We ran DFT-r2SCAN on MgGeTeO$_6$ in #163 and found that its lattice thermal conductivity along a at 300 K by the Boltzmann equation in r2SCAN is 14.61 W/(m K), its lattice thermal conductivity along b at 300 K by the Boltzmann equation in r2SCAN is 14.61 W/(m K), its lattice thermal conductivity along c at 300 K by the Boltzmann equation in r2SCAN is 6.31 W/(m K), its free path beyond which half of the heat is carried at 300 K by the Boltzmann equation in r2SCAN is 43.9 nm, its mean lattice thermal conductivity with one isotope of each element at 300 K by the Boltzmann equation in r2SCAN is 12.25 W/(m K) and its share of the heat-carrying phonons' scattering that is by four-phonon collisions at 300 K by the Boltzmann equation in r2SCAN is 3.9 %.
We ran DFT-r2SCAN on Y4P3Se in I4/mmm and found that its volume is 23.1 Å³ per atom.
When ThCr2Si2-type Co$_2$LaSi$_2$(103) surface is calculated with DFT-r2SCAN, the work function is 3.64 eV.
When ZrAgKTe$_3$ in #11 is calculated with DFT-HSE06, the calculated least direct gap is 0.67 eV.
We ran DFT-r2SCAN on chalcopyrite lithium gallium telluride in #122 and found that its magnetic moment is 0.00 μB per atom.
We ran DFT-r2SCAN on ReTi$_2$ in #164 and found that its density is 9.97 g/cm³, its energy above competing phases is 4 meV/atom and its states at Fermi level is 0.85 per eV per atom.
We ran strained cells' stresses (r²SCAN+rVV10) on SnHgTl$_2$Te$_4$ in #121 and found that its longitudinal modulus, as AMSET was given it is 46 GPa.
We ran G₀W₀@r²SCAN (with r²SCAN's spin-orbit coupling added) on zinc-blende magnesium telluride and found that its calculated least direct gap by G0W0 with spin-orbit coupling is 3.92 eV and its calculated excess of the least direct gap over the band gap by G0W0 with spin-orbit coupling is 0.00 eV.
We ran G₀W₀@r²SCAN on Mg$_2$Ca$_2$As$_2$O in #12 and found that its electrons' onset of fast impact ionisation by G0W0 is 5.26 eV, its calculated band gap by G0W0, as the ionisation rates use it is 2.55 eV, its holes' onset of fast impact ionisation by G0W0 is 9.8 eV and its lifetime of electrons 15 eV above the conduction bottom by G0W0 is 0.40 fs.
When TiSc$_2$N$_2$ in #71 is calculated with r²SCAN, harmonic, the lowest optical phonon at Γ (negative if imaginary) by r2SCAN is 215 cm⁻¹, the highest phonon at Γ without the LO shift by r2SCAN is 560 cm⁻¹, the lowest phonon among the waves that double the cell (negative if imaginary) by r2SCAN is 110 cm⁻¹, the most imaginary phonon (negative, or 0 if there is none) by r2SCAN is 0 cm⁻¹, the top of the phonon spectrum by r2SCAN is 560 cm⁻¹ and the mean phonon frequency by r2SCAN is 342 cm⁻¹.
We ran DFT-PBEsol on Mg$_2$BaSb$_2$ in #164 (carriers: electrons, per-atom: 0.05) and found that its superconducting temperature with 0.05 electrons per atom is 0.0 K, its superconducting temperature by anisotropic theory with 0.05 electrons per atom is 0.0 K, its electron-phonon coupling λ with 0.05 electrons per atom is 0.17 and its logarithmic mean energy of the phonons that couple with 0.05 electrons per atom is 12.3 meV.
When CoCdP$_2$O$_7$ in #5 is calculated with r²SCAN+U, the largest atomic moment is 2.65 μB, the magnetisation is 0.00 T and the lead of parallel spins over the best other order is -2 meV per magnetic atom.
We ran DFT-r2SCAN on tetragonal double perovskite barium yttrium tantalate and found that its lattice thermal conductivity along a at 300 K by the Boltzmann equation in r2SCAN is 2.10 W/(m K), its lattice thermal conductivity along b at 300 K by the Boltzmann equation in r2SCAN is 2.10 W/(m K), its lattice thermal conductivity along c at 300 K by the Boltzmann equation in r2SCAN is 2.20 W/(m K), its free path beyond which half of the heat is carried at 300 K by the Boltzmann equation in r2SCAN is 1.9 nm, its mean lattice thermal conductivity with one isotope of each element at 300 K by the Boltzmann equation in r2SCAN is 2.13 W/(m K) and its share of the heat-carrying phonons' scattering that is by four-phonon collisions at 300 K by the Boltzmann equation in r2SCAN is 22.0 %.
When LuBa$_2$SbO$_6$ in #225 is calculated with DFT-HSE06, the calculated band gap is 5.41 eV.
We ran r²SCAN+rVV10 on BaNa$_2$O$_2$ in #164 and found that its volume is 16.6 Å³ per atom.
We ran DFT-r2SCAN on MgGe2O5 in Cmcm and found that its formation energy is -2.06 eV per atom.